When perovskite BaZrO3 with 1 In for Zr and 1 interstitial H in 8 formula units (lowest arrangement found, stress-free, space group Pm, pseudocubic axes a ≤ b ≤ c) is calculated with PBEsol on r²SCAN+rVV10 geometries (remark: not checked against measurements), the average Born effective charge of Ba along the a axis is 2.72 e, the mean Ba BEC along b is 2.75 e, the mean Ba Born charge Z* parallel to the c axis is 2.76 e, the average Born effective charge of Zr along the a axis is 5.98 e, the mean Zr BEC along b is 5.83 e and the mean Zr Born charge Z* parallel to the c axis is 5.99 e.